First-principles data

1. gas-phase reaction Ru(chd)(CO)2 + cyclo[NHSiH2NHSiH2] → RuH(cyclo[NSiH2NHSiH2])(chd)(CO)2, second reactant: a molecular model of a silazane ring of two Si; surface modeled: silicon nitride; chd: 1,3-cyclohexadiene: transition-state theory with Eckart tunneling on PW6B95-D3(BJ)//ωB97X-D3(BJ) (remark: not checked against measurements; the pair has a much lower bound form, so the molecule may stay on the site instead; a structure keeps a stray imaginary mode) log10 of the rate constant in cm³ molecule⁻¹ s⁻¹ (100 °C, high-pressure limit) -25.9, log10 of the rate constant in cm³ molecule⁻¹ s⁻¹ (200 °C, high-pressure limit) -23.7, log10 of the rate constant in cm³ molecule⁻¹ s⁻¹ (300 °C, high-pressure limit) -22.3, log10 of the rate constant in cm³ molecule⁻¹ s⁻¹ (400 °C, high-pressure limit) -21.2
2. the gas-phase silylation MoO2F2 + Si2H6 → MoO2(SiH3)F + SiH3F: transition-state theory with Eckart tunneling on CCSD(T)//ωB97X-D3(BJ) (remark: not checked against measurements; its basis overbinds saddles with such heavy atoms, so the barrier is probably too low) log10 of the rate constant in cm³ molecule⁻¹ s⁻¹ (100 °C, high-pressure limit) -32.3, log10 of the rate constant in cm³ molecule⁻¹ s⁻¹ (200 °C, high-pressure limit) -28.5, log10 of the rate constant in cm³ molecule⁻¹ s⁻¹ (300 °C, high-pressure limit) -26.0, log10 of the rate constant in cm³ molecule⁻¹ s⁻¹ (400 °C, high-pressure limit) -24.3
3. gas-phase reaction HCl + SiH(OSiH3)3 → H2 + SiCl(OSiH3)3, second reactant: a molecular model of a hydride; surface modeled: silica: transition-state theory with Eckart tunneling on PBE0-D3(BJ)//ωB97X-D3(BJ) (remark: not checked against measurements) log10 of the rate constant in cm³ molecule⁻¹ s⁻¹ (100 °C, high-pressure limit) -30.7, log10 of the rate constant in cm³ molecule⁻¹ s⁻¹ (200 °C, high-pressure limit) -27.0, log10 of the rate constant in cm³ molecule⁻¹ s⁻¹ (300 °C, high-pressure limit) -24.6, log10 of the rate constant in cm³ molecule⁻¹ s⁻¹ (400 °C, high-pressure limit) -22.8
4. gas-phase ligand-exchange reaction Rh(CH2CHCH2)3 + SiH2I2 → Rh(CH2CHCH2)2I + SiH2ICH2CHCH2: transition-state theory with Eckart tunneling on r²SCAN-D4//ωB97X-D3(BJ) (remark: not checked against measurements) log10 of the rate constant in cm³ molecule⁻¹ s⁻¹ (100 °C, high-pressure limit) -20.9, log10 of the rate constant in cm³ molecule⁻¹ s⁻¹ (200 °C, high-pressure limit) -19.9, log10 of the rate constant in cm³ molecule⁻¹ s⁻¹ (300 °C, high-pressure limit) -19.2, log10 of the rate constant in cm³ molecule⁻¹ s⁻¹ (400 °C, high-pressure limit) -18.8
5. metathesis reaction HfI4(g) + SiH3N(CH3)2(g) → Hf(N(CH3)2)I3(g) + SiH3I(g): transition-state theory with Eckart tunneling on ωB97M-V//ωB97X-D3(BJ) (remark: not checked against measurements) log10 of the rate constant in cm³ molecule⁻¹ s⁻¹ (100 °C, high-pressure limit) -20.5, log10 of the rate constant in cm³ molecule⁻¹ s⁻¹ (200 °C, high-pressure limit) -19.4, log10 of the rate constant in cm³ molecule⁻¹ s⁻¹ (300 °C, high-pressure limit) -18.7, log10 of the rate constant in cm³ molecule⁻¹ s⁻¹ (400 °C, high-pressure limit) -18.2
6. formation of RhOCl(CO)2 and N2 from RhCl(CO)2 and N2O by gas-phase O-atom transfer: transition-state theory with Eckart tunneling on PBE0-D3(BJ)//ωB97X-D3(BJ) (remark: the same calculation in ωB97M-V missed its lab check on rates; needs a change of spin, so may be far slower) log10 of the rate constant in cm³ molecule⁻¹ s⁻¹ (100 °C, singlet path, high-pressure limit) -31.5, log10 of the rate constant in cm³ molecule⁻¹ s⁻¹ (200 °C, singlet path, high-pressure limit) -27.6, log10 of the rate constant in cm³ molecule⁻¹ s⁻¹ (300 °C, singlet path, high-pressure limit) -25.0, log10 of the rate constant in cm³ molecule⁻¹ s⁻¹ (400 °C, singlet path, high-pressure limit) -23.2
7. gas-phase addition reaction of WO2Cl2 with SiH4 giving WO(SiH3)(OH)Cl2: transition-state theory with Eckart tunneling on PW6B95-D3(BJ)//ωB97X-D3(BJ) (remark: not checked against measurements; may be far slower at low pressure) log10 of the rate constant in cm³ molecule⁻¹ s⁻¹ (100 °C, high-pressure limit) -34.9, log10 of the rate constant in cm³ molecule⁻¹ s⁻¹ (200 °C, high-pressure limit) -30.4, log10 of the rate constant in cm³ molecule⁻¹ s⁻¹ (300 °C, high-pressure limit) -27.4, log10 of the rate constant in cm³ molecule⁻¹ s⁻¹ (400 °C, high-pressure limit) -25.2
8. gas-phase reaction Si(CH3)3(OCH3) + Si(OOH)(OSiH3)3 → Si(CH3)3(OOSi(OSiH3)3) + CH3OH, second reactant: a molecular model of a hydroperoxide; surface modeled: silica: transition-state theory with Eckart tunneling on r²SCAN-D4//ωB97X-D3(BJ) (remark: not checked against measurements) log10 of the rate constant in cm³ molecule⁻¹ s⁻¹ (100 °C, high-pressure limit) -28.9, log10 of the rate constant in cm³ molecule⁻¹ s⁻¹ (200 °C, high-pressure limit) -26.6, log10 of the rate constant in cm³ molecule⁻¹ s⁻¹ (300 °C, high-pressure limit) -25.1, log10 of the rate constant in cm³ molecule⁻¹ s⁻¹ (400 °C, high-pressure limit) -23.9
9. gas-phase ligand exchange Ir(CH2CHCHCH2)Cp + AlH3 → IrH(CH2CHCHCH2) + AlH2Cp: transition-state theory with Eckart tunneling on PBE0-D3(BJ)//ωB97X-D3(BJ) (remark: not checked against measurements; in ωB97M-V at 300 °C it's limited by the products' separation, so only an upper bound; one step's saddle wasn't found in DFT) log10 of the rate constant in cm³ molecule⁻¹ s⁻¹ (100 °C, high-pressure limit) -28.7, log10 of the rate constant in cm³ molecule⁻¹ s⁻¹ (200 °C, high-pressure limit) -24.0, log10 of the rate constant in cm³ molecule⁻¹ s⁻¹ (300 °C, high-pressure limit) -21.0, log10 of the rate constant in cm³ molecule⁻¹ s⁻¹ (400 °C, high-pressure limit) -18.8
10. gas-phase formation of WO(SiCl3)Cl3 and HCl from WOCl4 and SiHCl3 by silylation: transition-state theory with Eckart tunneling on PBE0-D3(BJ)//ωB97X-D3(BJ) (remark: not checked against measurements) log10 of the rate constant in cm³ molecule⁻¹ s⁻¹ (100 °C, high-pressure limit) -34.3, log10 of the rate constant in cm³ molecule⁻¹ s⁻¹ (200 °C, high-pressure limit) -30.3, log10 of the rate constant in cm³ molecule⁻¹ s⁻¹ (300 °C, high-pressure limit) -27.6, log10 of the rate constant in cm³ molecule⁻¹ s⁻¹ (400 °C, high-pressure limit) -25.7
11. vapor-phase oxidative addition (OA) step MoI4 + HCl → MoHClI4: transition-state theory with Eckart tunneling on PBE0-D3(BJ)//ωB97X-D3(BJ) (remark: the same calculation in ωB97M-V missed its lab check on rates; needs a change of spin, so may be far slower; may be far slower at low pressure; a path in another spin may be far faster) log10 of the rate constant in cm³ molecule⁻¹ s⁻¹ (100 °C, singlet path, high-pressure limit) -30.4, log10 of the rate constant in cm³ molecule⁻¹ s⁻¹ (200 °C, singlet path, high-pressure limit) -26.7, log10 of the rate constant in cm³ molecule⁻¹ s⁻¹ (300 °C, singlet path, high-pressure limit) -24.2, log10 of the rate constant in cm³ molecule⁻¹ s⁻¹ (400 °C, singlet path, high-pressure limit) -22.5
12. gas-phase oxidative addition CoCp(CO) + CH4 → CoH(CH3)Cp(CO): transition-state theory with Eckart tunneling on ωB97M-V//ωB97X-D3(BJ) (remark: this method missed its lab check on rates; needs a change of spin, so may be far slower; may be far slower at low pressure) log10 of the rate constant in cm³ molecule⁻¹ s⁻¹ (100 °C, singlet path, high-pressure limit) -26.6, log10 of the rate constant in cm³ molecule⁻¹ s⁻¹ (200 °C, singlet path, high-pressure limit) -23.9, log10 of the rate constant in cm³ molecule⁻¹ s⁻¹ (300 °C, singlet path, high-pressure limit) -22.1, log10 of the rate constant in cm³ molecule⁻¹ s⁻¹ (400 °C, singlet path, high-pressure limit) -20.8
13. the gas-phase oxidative addition CoCp(CO) + H2O → CoHCp(OH)(CO): transition-state theory with Eckart tunneling on r²SCAN-D4//ωB97X-D3(BJ) (remark: the same calculation in ωB97M-V missed its lab check on rates; needs a change of spin, so may be far slower; may be far slower at low pressure) log10 of the rate constant in cm³ molecule⁻¹ s⁻¹ (100 °C, singlet path, high-pressure limit) -21.2, log10 of the rate constant in cm³ molecule⁻¹ s⁻¹ (200 °C, singlet path, high-pressure limit) -19.7, log10 of the rate constant in cm³ molecule⁻¹ s⁻¹ (300 °C, singlet path, high-pressure limit) -18.7, log10 of the rate constant in cm³ molecule⁻¹ s⁻¹ (400 °C, singlet path, high-pressure limit) -18.0
14. the gas-phase ligand exchange MoO2Br2 + BCl3 → MoO2BrCl + BBrCl2: transition-state theory with Eckart tunneling on CCSD(T)//ωB97X-D3(BJ) (remark: not checked against measurements; its basis overbinds saddles with such heavy atoms, so the barrier is probably too low) log10 of the rate constant in cm³ molecule⁻¹ s⁻¹ (100 °C, high-pressure limit) -21.5, log10 of the rate constant in cm³ molecule⁻¹ s⁻¹ (200 °C, high-pressure limit) -20.1, log10 of the rate constant in cm³ molecule⁻¹ s⁻¹ (300 °C, high-pressure limit) -19.2, log10 of the rate constant in cm³ molecule⁻¹ s⁻¹ (400 °C, high-pressure limit) -18.5
15. gas-phase reaction Si(CH3)2(N(CH3)2)2 + cyclo[OSiH2OSiH2] → Si(CH3)2(N(CH3)2)(OSiH2OSiH2N(CH3)2), second reactant: a molecular model of a siloxane ring of two Si; surface modeled: silica: transition-state theory with Eckart tunneling on ωB97M-V//ωB97X-D3(BJ) (remark: not checked against measurements; overstated, as the saddle lies below the reactants) log10 of the rate constant in cm³ molecule⁻¹ s⁻¹ (100 °C, high-pressure limit) -17.8, log10 of the rate constant in cm³ molecule⁻¹ s⁻¹ (200 °C, high-pressure limit) -17.5, log10 of the rate constant in cm³ molecule⁻¹ s⁻¹ (300 °C, high-pressure limit) -17.2, log10 of the rate constant in cm³ molecule⁻¹ s⁻¹ (400 °C, high-pressure limit) -17.0
16. gas-phase abstraction Mo(N(CH3)2)4 + H → Mo(CH3NCH2)(N(CH3)2)3 + H2: transition-state theory with Eckart tunneling on PW6B95-D3(BJ)//ωB97X-D3(BJ) (remark: not checked against measurements; in ωB97M-V at 300 °C it's limited by collisions, so only an upper bound; part of the path wasn't followed, so the barrier may be higher; overstated, as the saddle lies below the reactants) log10 of the rate constant in cm³ molecule⁻¹ s⁻¹ (100 °C, high-pressure limit) -8.7, log10 of the rate constant in cm³ molecule⁻¹ s⁻¹ (200 °C, high-pressure limit) -8.6, log10 of the rate constant in cm³ molecule⁻¹ s⁻¹ (300 °C, high-pressure limit) -8.6, log10 of the rate constant in cm³ molecule⁻¹ s⁻¹ (400 °C, high-pressure limit) -8.5
17. gas-phase ligand exchange Ti(N(CH3)2)4 + SiH2Cl2 → Ti(N(CH3)2)3Cl + SiH2ClN(CH3)2: transition-state theory with Eckart tunneling on r²SCAN-D4//ωB97X-D3(BJ) (remark: not checked against measurements; overstated, as the saddle lies below the reactants) log10 of the rate constant in cm³ molecule⁻¹ s⁻¹ (100 °C, high-pressure limit) -18.6, log10 of the rate constant in cm³ molecule⁻¹ s⁻¹ (200 °C, high-pressure limit) -18.2, log10 of the rate constant in cm³ molecule⁻¹ s⁻¹ (300 °C, high-pressure limit) -17.9, log10 of the rate constant in cm³ molecule⁻¹ s⁻¹ (400 °C, high-pressure limit) -17.7
18. gas-phase protolysis Ru(EtCp)(dmpd) + HI → Ru(EtCp)I + Hdmpd, Hdmpd: 2,4-dimethyl-1,3-pentadiene, dmpd: 2,4-dimethylpentadienyl: transition-state theory with Eckart tunneling on PW6B95-D3(BJ)//ωB97X-D3(BJ) (remark: the same calculation in ωB97M-V missed its lab check on rates; a far lower saddle may exist) log10 of the rate constant in cm³ molecule⁻¹ s⁻¹ (100 °C, high-pressure limit) -15.8, log10 of the rate constant in cm³ molecule⁻¹ s⁻¹ (200 °C, high-pressure limit) -14.8, log10 of the rate constant in cm³ molecule⁻¹ s⁻¹ (300 °C, high-pressure limit) -14.7, log10 of the rate constant in cm³ molecule⁻¹ s⁻¹ (400 °C, high-pressure limit) -14.6
19. gas-phase oxidative addition Rh(C2H4)2(acac) + SiH4 → RhH(C2H4)2(SiH3)(acac), acac: acetylacetonate: transition-state theory with Eckart tunneling on r²SCAN-D4//ωB97X-D3(BJ) (remark: the same calculation in ωB97M-V missed its lab check on rates; may be far slower at low pressure) log10 of the rate constant in cm³ molecule⁻¹ s⁻¹ (100 °C, high-pressure limit) -16.3, log10 of the rate constant in cm³ molecule⁻¹ s⁻¹ (200 °C, high-pressure limit) -15.7, log10 of the rate constant in cm³ molecule⁻¹ s⁻¹ (300 °C, high-pressure limit) -15.3, log10 of the rate constant in cm³ molecule⁻¹ s⁻¹ (400 °C, high-pressure limit) -15.0
20. gas-phase ligand-exchange reaction TiBr4 + Zn(C2H5)2 → Ti(C2H5)Br3 + Zn(C2H5)Br: transition-state theory with Eckart tunneling on r²SCAN-D4//ωB97X-D3(BJ) (remark: not checked against measurements; part of the path wasn't followed, so the barrier may be higher; overstated, as the saddle lies below the reactants) log10 of the rate constant in cm³ molecule⁻¹ s⁻¹ (100 °C, high-pressure limit) -16.9, log10 of the rate constant in cm³ molecule⁻¹ s⁻¹ (200 °C, high-pressure limit) -16.6, log10 of the rate constant in cm³ molecule⁻¹ s⁻¹ (300 °C, high-pressure limit) -16.3, log10 of the rate constant in cm³ molecule⁻¹ s⁻¹ (400 °C, high-pressure limit) -16.1
21. gas-phase reaction Hf(CH3O)3Cp + B(OH)(OSiH3)2 → Hf(OB(OSiH3)2)(CH3O)2Cp + CH3OH, second reactant: a molecular model of boron's hydroxyl; surface modeled: silica: transition-state theory with Eckart tunneling on ωB97M-V//ωB97X-D3(BJ) (remark: not checked against measurements; overstated, as the saddle lies below the reactants) log10 of the rate constant in cm³ molecule⁻¹ s⁻¹ (100 °C, high-pressure limit) -15.0, log10 of the rate constant in cm³ molecule⁻¹ s⁻¹ (200 °C, high-pressure limit) -15.5, log10 of the rate constant in cm³ molecule⁻¹ s⁻¹ (300 °C, high-pressure limit) -15.8, log10 of the rate constant in cm³ molecule⁻¹ s⁻¹ (400 °C, high-pressure limit) -16.0
22. gas-phase reaction Hf(N(CH3)2)3Cp + SiH(NH2)3 → HfH(N(CH3)2)2Cp + Si(NH2)3(N(CH3)2), second reactant: a molecular model of a hydride on nitride; surface modeled: silicon nitride: transition-state theory with Eckart tunneling on ωB97M-V//ωB97X-D3(BJ) (remark: not checked against measurements) log10 of the rate constant in cm³ molecule⁻¹ s⁻¹ (100 °C, high-pressure limit) -21.5, log10 of the rate constant in cm³ molecule⁻¹ s⁻¹ (200 °C, high-pressure limit) -20.7, log10 of the rate constant in cm³ molecule⁻¹ s⁻¹ (300 °C, high-pressure limit) -20.2, log10 of the rate constant in cm³ molecule⁻¹ s⁻¹ (400 °C, high-pressure limit) -19.8
23. gas-phase reaction MoCl5 + Si(OCH3)(OSiH3)3 → Mo(CH3O)Cl4 + SiCl(OSiH3)3, second reactant: a molecular model of a methoxy group; surface modeled: silica: transition-state theory with Eckart tunneling on r²SCAN-D4//ωB97X-D3(BJ) (remark: not checked against measurements) log10 of the rate constant in cm³ molecule⁻¹ s⁻¹ (100 °C, high-pressure limit) -23.5, log10 of the rate constant in cm³ molecule⁻¹ s⁻¹ (200 °C, high-pressure limit) -22.3, log10 of the rate constant in cm³ molecule⁻¹ s⁻¹ (300 °C, high-pressure limit) -21.5, log10 of the rate constant in cm³ molecule⁻¹ s⁻¹ (400 °C, high-pressure limit) -20.8
24. gas-phase ligand exchange MoH2Cp2 + SiH3N(CH3)2 → MoH(N(CH3)2)Cp2 + SiH4: transition-state theory with Eckart tunneling on PW6B95-D3(BJ)//ωB97X-D3(BJ) (remark: not checked against measurements; part of the path wasn't followed, so the barrier may be higher) log10 of the rate constant in cm³ molecule⁻¹ s⁻¹ (100 °C, high-pressure limit) -47.2, log10 of the rate constant in cm³ molecule⁻¹ s⁻¹ (200 °C, high-pressure limit) -40.7, log10 of the rate constant in cm³ molecule⁻¹ s⁻¹ (300 °C, high-pressure limit) -36.4, log10 of the rate constant in cm³ molecule⁻¹ s⁻¹ (400 °C, high-pressure limit) -33.3